First-principles data

r2SCAN ΔSCF run on monoclinic hafnium oxide (space group P2₁/c), Ba incorporated on the Hf sublattice paired with S incorporated on the O sublattice (Ba_Hf–S_O), charge 0, on the O site with 3 Hf at 2.04 to 2.14 Å, atom: S with 1 O at 1.68 Å, 5 Hf at 2.42 to 3.24 Å and 1 Ba at 2.74 Å, part of the defect (remark: such values missed their lab check, which had only other elements) finished: S 2p core-level binding energy shift relative to substitutional S on the O site in charge state 0 = 2.80 eV, initial-state term of ΔEB(S 2p) (reference: S on the O site, defect charge 0) = 2.74 eV, final-state component of the S 2p CLS (vs. S_O with q = 0) = 0.06 eV
LAK on r2SCAN geometries run on amorphous oxide with a metal composition of In:Ga:Zn = 2:1:3, In atom (bonded to 3 O and 1 H; to 4 O without the defect; 1.88 Å from the defect) at an O vacancy holding one H (charge +1; as H on metal; the missing O was bonded to 2 In and 2 Zn; nearest metals Zn at 2.0 Å, In at 2.1 Å, In at 2.4 Å, Zn at 2.5 Å and Zn at 3.5 Å) (remark: such values missed their lab check, which had only other elements; a learned potential made the glass) finished: ¹¹⁵In quadrupolar coupling constant C_Q = 232 MHz
ωB97M-V/C-PCM//B3LYP-D4 run on aqueous reaction H2O + H16Ge10O (SMILES [OH][Ge]12[GeH2][GeH]3[GeH2][GeH]([GeH2][GeH]([GeH2]3)[GeH2]1)[GeH2]2) → H18Ge10O2 (SMILES [OH][Ge]1([OH])[GeH2][GeH]2[GeH2][GeH]([GeH3])[GeH2][GeH]([GeH2]2)[GeH2]1), 1 molar in pure water, molecules treated as undissociated, explicit solvent omitted (remark: checked against only a few measurements) finished: G(products) − G(reactants) at 25 °C = 26.8 kJ mol⁻¹
r2SCAN meta-GGA run on ZnSe (F-43m) with In on 3.12% of the Zn sites (6.9×10²⁰ cm⁻³), periodic array of neutral dopants, at the undoped r2SCAN lattice, no spin-orbit coupling (remark: not checked against measurements; its carriers are neither clearly free nor bound) finished: total moment μ_tot per dopant = 0.68 μB, In magnetic moment = 0.21 μB, magnetic moment on the atoms neighboring In = 0.25 μB
r2SCAN meta-GGA run on HfZrO4 (space group P-1), Re on Hf's site, an ordered alloy (remark: the spin is unsure) finished: on-site magnetic moment of Re in the +2 charge state, integrated over the PAW sphere = 0.81 μB, on-site magnetic moment of Re in the +1 charge state, integrated over the PAW sphere = 1.61 μB, on-site magnetic moment of Re in the 0 charge state, integrated over the PAW sphere = 2.48 μB, on-site magnetic moment of Re in the -1 charge state, integrated over the PAW sphere = 1.75 μB
transition-state theory on PBEsol with r2SCAN+rVV10's prefactor run on Pd/Pt(100), single adatom at a close-packed step (remark: the same calculation in r2SCAN+rVV10 missed its lab check on barriers) finished: jump rate per path parallel to the step at its foot, 25 °C = 490 s⁻¹, jump rate per path parallel to the step at its foot, 100 °C = 48000 s⁻¹, jump rate per path parallel to the step at its foot, 250 °C = 9e+06 s⁻¹, jump rate per path parallel to the step at its foot, 400 °C = 1.6e+08 s⁻¹
ωB97X-D3(BJ) run on the gas-phase protolysis SiH3N(CH3)2 + CH3CH(CH3)OH → SiH3OCH(CH3)2 + HN(CH3)2 finished: length of the first reactant's silicon–nitrogen bond undergoing reaction = 1.72 Å, Mayer bond order in reactant 1 of the Si–N bond involved in the reaction = 1.11, Hirshfeld charge q_Si in reactant 1 = 0.34 e, length of the hydrogen–oxygen bond that reacts in the second reactant = 0.96 Å, H–O Mayer bond order in the second reactant (reacting bond) = 0.98
HSE06-D3(BJ) on r2SCAN+rVV10 geometries run on HfSSe(Se-Hf-S)/HfS₂ in AbC CbA stacking, HfSSe on top and its atoms listed from the bottom, stacking notation starts at the bottom, capitals mark anions, common in-plane lattice imposed on the layers (remark: not checked against measurements) finished: potential step ΔV (upper minus lower vacuum) = 34.2 mV
r2SCAN meta-GGA run on germanium at the coincidence-lattice interface of molybdenum (110) with the (0001) face of β-phase Si₃N₄, A = 1.05 nm² per solute, coincidence lattice of 15:2 surface meshes, azimuthal rotation 19.5°, Si₃N₄ strained by 3.6% and 1.5% (remark: not checked against measurements; an idealized interface, with no sites tried inside the Si3N4; the fracture surfaces are metastable; the parted face has a broken bond, near which the guest sits; includes a transfer of charge that parted faces wouldn't have) finished: ΔE_seg^s, bulk Mo substitutional site → Si₃N₄ fracture surface (negative if segregation is favored) = -1.34 eV
HSE06 on r2SCAN geometries run on glassy Ga₂O₃, Ga atom (bonded to 5 O; 3.36 Å from the defect) at an O vacancy with one H 2.6 Å away (charge -1; as H on metal; the missing O was bonded to 4 Ga; the metals nearest to the vacant site are Ga at 1.5 Å, Ga at 1.8 Å, Ga at 2.3 Å, Ga at 2.3 Å and Ga at 3.3 Å) (remark: such values missed their lab check; a learned potential made the glass; metals trap two of the electrons) finished: ⁷¹Ga quadrupole coupling C_Q (eQV_zz/h) = -16.7 MHz
RPBE//r2SCAN+rVV10 run on F-covered Pd(111) at a coverage of 11.4 F atoms/nm², starting from the clean surface, removal of one surface atom as PdF2(g), cell area 0.79 nm² (remark: not checked against measurements; a rebuilt layer, which a real surface needn't reach; an upper bound; its electronic state is in doubt; r2SCAN+rVV10's magnetism here may be an artefact) finished: removal energy at the easiest site found, with any ligands taken from the surface = 1.54 eV
HSE06 on r2SCAN geometries run on Ga-Zn-O in the amorphous phase (Ga:Zn at. ratio 2:1), O atom (of a hydroxyl; neighbours Ga at 1.87 Å (which has 5 O), Ga at 1.98 Å (5 O); H at 0.980 Å; 0.98 Å from the defect) at interstitial H (charge +1; as a hydroxyl; nearest metals Ga at 2.4 Å, Zn at 2.5 Å, Ga at 2.6 Å, Ga at 3.0 Å and Ga at 3.1 Å) (remark: such values missed their lab check; a learned potential made the glass) finished: C_Q(¹⁷O) = 7.40 MHz, EFG asymmetry parameter η = 0.51
DD-r2SCAN run on monoclinic ZrO2 (space group P21/c), As on O's site, on the O site with 3 Zr neighbours at a mean 2.09 Å, net spin 0 μB at charge +7 and 1 μB at charge +6 (remark: it has rearranged away from the named sites; one charge is never the lowest (negative U); an unsure charge correction; such values missed their lab check) finished: photon energy of vertical emission on electron capture at charge +7, if radiative = 1.11 eV, vertical optical ionization energy, electron to the conduction band, initial charge state +6 = 5.59 eV
r2SCAN meta-GGA run on cubic ruthenium monosilicide (RuSi) (space group Pm3̄m), shear plane (110), shear direction [001], constant isotropic confining pressure 4 GPa, all other stresses relaxed, stress and strain zeroed after pressurization (remark: past the first instability in r2SCAN) finished: smallest ruthenium–silicon separation at maximum stress between atoms that were neighbours at zero strain = 2.38 Å, longest Ru-Si distance at maximum stress among pairs that are neighbours in the undeformed lattice = 3.01 Å, d_min(Ru–Ru) at peak stress (neighbor pairs of the unstrained lattice) = 2.95 Å, longest Ru–Ru bond length at peak stress (bonds as defined in the unstrained crystal) = 3.01 Å, d_min(Si–Si) at peak stress (neighbor pairs of the unstrained lattice) = 2.95 Å, longest Si–Si bond length at peak stress (bonds as defined in the unstrained crystal) = 3.01 Å
r2SCAN-D4//ωB97X-D3(BJ) run on product complex (PC) for the ligand exchange WO₂Cl₂(g) + Al(C₂H₅)₃(g) → WO₂(C₂H₅)Cl(g) + Al(C₂H₅)₂Cl(g), calculated as a singlet (remark: not checked against measurements) finished: relative enthalpy at 298 K (vs. separated reactants) = -187.1 kJ mol⁻¹
HSE06 on r2SCAN geometries run on amorphous In-Zn oxide (In:Zn = 2:1), O atom (bonded to 3 In and 1 Zn; 3.17 Å from the defect) at an O vacancy holding two H (charge +2; as one H on metal and a hydroxyl; the missing O was bonded to 1 In and 2 Zn; nearest metals Zn at 1.7 Å, In at 2.1 Å, Zn at 2.5 Å, In at 3.4 Å and In at 3.5 Å) (remark: such values missed their lab check; a learned potential made the glass) finished: C_Q(¹⁷O) = 2.96 MHz